Simulation summary

Compound; Case; Method; Remark; net W loading per cycle at T = 100 °C [atoms/nm²]; net W loading per cycle at T = 200 °C [atoms/nm²]; net W loading per cycle at T = 300 °C [atoms/nm²]; net W loading per cycle at T = 400 °C [atoms/nm²]
thermal ALD of W on W(110) from W((CH3)3CN)2(N(CH3)2)2, then CH3CH2OH; doses: 10 Pa for 2 s then 100 Pa for 10 s, with 5 s purges; a mean-field microkinetic model on optB88-vdW//rev-vdW-DF2 (worse than guessing on published processes); "this model missed its lab check; the model has no sink for the precursor's carbon, so any that stays limits growth; no growth of W, with solid C favoured; that may be false, as this functional puts deposition too far uphill"; 0.00; 0.00; 0.00; 0.00